ordered Si<sub>0.5</sub>Sn<sub>0.5</sub> (P3m1, No. 156), (0001) biaxial strain, ε<sub>∥</sub> = -2.25%, ε<sub>⊥</sub> = 0 by PBEsol → hole conductivity effective mass (directional harmonic mean) 0.129 m₀, strain energy per atom 14.25 meV/atom, average in-plane stress (tensile positive) -3.935 GPa
Kr (Fm-3m, No. 225) by GLLB-SC (remark: doubtful: the result may owe much to the strain of another method's geometry) → hole conductivity effective mass (directional harmonic mean) 3.394 m₀
BaCu<sub>3</sub>InS<sub>4</sub> (Ama2, No. 40) by AM05 (remark: doubtful) → hole conductivity effective mass (directional harmonic mean) 0.894 m₀
AlBiSiS (P3m1, No. 156) by r²SCAN+D3(BJ) (remark: doubtful) → hole conductivity effective mass (directional harmonic mean) 0.171 m₀
Ta<sub>2</sub>O<sub>5</sub> (Pbam, No. 55) by r2SCAN (remark: doubtful) → hole conductivity effective mass (directional harmonic mean) 4.668 m₀
C<sub>4</sub>H<sub>8</sub>N<sub>3</sub>O<sub>4</sub>P (P1, No. 1) by rVV10 (remark: doubtful) → hole conductivity effective mass (directional harmonic mean) 5.365 m₀
Bi12ZrO20 (I23) by r2SCAN → hole conductivity effective mass (directional harmonic mean) 0.942 m₀
ordered InBr<sub>0.8</sub>I<sub>0.2</sub> (C2/m, No. 12), applied [001]–[010] shear of +3.6% by r2SCAN (remark: doubtful) → hole conductivity effective mass (directional harmonic mean) 0.306 m₀